| formula | space group | case | method | remark | result |
|---|---|---|---|---|---|
| TiMoReS6 | Cm | sheet, 1 layer | HSEsol | - | density of states within about 0.2 eV of the Fermi level 0.109 states/eV per atom |
| BaIrSnGe | P4/nmm, tetragonal | - | OFR2 | - | density of states within about 0.2 eV of the Fermi level 0.392 states/eV per atom |
| Nb2Rh5Pt5 | C2/m, monoclinic | (100)-oriented surface, film 15.6 angstroms in thickness | HISS | - | density of states within about 0.2 eV of the Fermi level 0.612 states/eV per atom |
| Y4AuAl3 | P4/mmm | (110) surface, 5.0 Å film | HSE06 hybrid DFT | doubtful | density of states within about 0.2 eV of the Fermi level 0.574 states/eV per atom |
| PtCu2Al | C2/m, monoclinic | (010)-oriented surface, film 5.5 angstroms in thickness | GGA-PBEsol | - | density of states within about 0.2 eV of the Fermi level 0.474 states/eV per atom |
| V5MoMn4 | P4/mmm, tetragonal | (110)-oriented surface, film 8.1 angstroms in thickness | r2SCAN meta-GGA | - | density of states within about 0.2 eV of the Fermi level 0.868 states/eV per atom |
| Rb3As2 | C2/c | (110) surface, 18.9 Å film | HSE06 hybrid DFT | - | density of states within about 0.2 eV of the Fermi level 0.678 states/eV per atom |
| Pt3Cu2 | P4/m, tetragonal | (110)-oriented surface, film 4.3 angstroms in thickness | r2SCAN meta-GGA | - | density of states within about 0.2 eV of the Fermi level 1.000 states/eV per atom |
| CdHg2Te3 | F222, orthorhombic | (110)-oriented surface, film 9.0 angstroms in thickness | HSE06 hybrid DFT | - | density of states within about 0.2 eV of the Fermi level 0.185 states/eV per atom |
| Sc6PdSi2 | P-62m, hexagonal | (10-10)-oriented surface, film 18.9 angstroms in thickness | GGA-PBEsol | - | density of states within about 0.2 eV of the Fermi level 1.485 states/eV per atom |
| EuFe2Si2 | I4/mmm | - | HSE06 hybrid DFT | - | density of states within about 0.2 eV of the Fermi level 0.501 states/eV per atom; spin polarisation near the Fermi level -1.34 %; largest spin moment on one atom 6.856 μB |
| Mn2Co3Si | Cmmm, orthorhombic | (010)-oriented surface, film 6.0 angstroms in thickness | HISS | - | density of states within about 0.2 eV of the Fermi level 0.201 states/eV per atom; spin polarisation near the Fermi level 52.48 %; largest spin moment on one atom 4.084 μB |
| Ag2ZnIn | I4/mmm | (100) surface, 8.3 Å film | GGA-PBEsol | - | density of states within about 0.2 eV of the Fermi level 0.366 states/eV per atom |
| Ti2Pt2In | P4/mbm, tetragonal | - | vdW-DF-C09 | - | density of states within about 0.2 eV of the Fermi level 0.678 states/eV per atom |
| Sc3ZnAl2 | P4/mmm, tetragonal | (110)-oriented surface, film 9.3 angstroms in thickness | DFT-LDA | - | density of states within about 0.2 eV of the Fermi level 0.742 states/eV per atom |
| Zr6AuAg | I4/mmm, tetragonal | (100)-oriented surface, film 9.0 angstroms in thickness | HSE06 hybrid DFT | - | density of states within about 0.2 eV of the Fermi level 0.988 states/eV per atom |